We ran r²SCAN on a Zn atom (bonded to 4 O; 2.40 Å from the defect) at interstitial H (charge -1; as a hydroxyl; nearest metals Zn at 2.4 Å, Zn at 2.4 Å, Zn at 2.5 Å, Zn at 2.6 Å and Zn at 2.6 Å) in amorphous In-Zn oxide (In:Zn = 1:5) (remark: such values missed their lab check; a learned potential made the glass; it may ionize in a larger cell; metals trap two of the electrons, and in HSE06 such forms are almost never as stable as charge +1; includes a lasting rearrangement of the glass) and found that its ⁶⁷Zn NMR quadrupolar coupling parameter C_Q is 13.2 MHz and its electric field gradient asymmetry parameter is 0.57. When a Zn atom (bonded to 5 O; 2.75 Å from the defect) at interstitial H (charge -1; as H on metal; nearest metals Zn at 1.7 Å, Ga at 1.8 Å, Zn at 2.6 Å, Ga at 2.7 Å and Zn at 2.7 Å) in amorphous Ga-Zn oxide (Ga:Zn = 1:1) is calculated with r²SCAN (remark: such values missed their lab check; a learned potential made the glass; usually not the lowest form at this charge; the sign means little, as η is near 1), the ⁶⁷Zn NMR quadrupolar coupling parameter C_Q is 12.8 MHz and the electric field gradient asymmetry parameter is 0.97.